Computed values

Calculations on Bi2In4S9 (space group P2_1/m, No. 11) with HSE06 hybrid DFT yield a theoretical smallest direct gap of 2.55 eV and a bandgap calculated with spin–orbit coupling (SOC) of 2.17 eV.

With HSE06+D3, we obtain for chalcopyrite-type CuPN2 a theoretical smallest direct gap of 3.69 eV, a density of 5.45 g/cm³ and a formation energy with respect to competing phases of -45 meV atom⁻¹.

Calculations on arsenic(V) sulfide (As2S5) (space group Fdd2, No. 43) with HSE06 hybrid DFT yield a theoretical smallest direct gap of 3.10 eV.

Calculations on LiDyTe2 (space group R-3m, No. 166) with HSE06 hybrid DFT (remark: 4f levels left out) yield a theoretical smallest direct gap of 2.91 eV and a bandgap calculated with spin–orbit coupling (SOC) of 1.24 eV.

With HSE06 hybrid DFT, we obtain for Na4Al3Ge3HO12 (space group P-43n, No. 218) a theoretical smallest direct gap of 4.78 eV and a bandgap calculated with spin–orbit coupling (SOC) of 4.78 eV.

Calculations on MgZnAl2GeTe3 (space group Pc, No. 7) with HSE06 hybrid DFT yield a theoretical smallest direct gap of 1.53 eV, a density of 4.25 g/cm³ and a formation energy with respect to competing phases of 74 meV atom⁻¹.

Calculations on SrAs2O4 (space group P2_1/c, No. 14) with HSE06 hybrid DFT yield a theoretical smallest direct gap of 3.76 eV, a density of 4.35 g/cm³ and a formation energy with respect to competing phases of 156 meV atom⁻¹.

With HSE06 hybrid DFT, we obtain for Pr2SiO4Te (space group Pbcm) (remark: 4f levels left out) a theoretical smallest direct gap of 2.88 eV and a bandgap calculated with spin–orbit coupling (SOC) of 2.80 eV.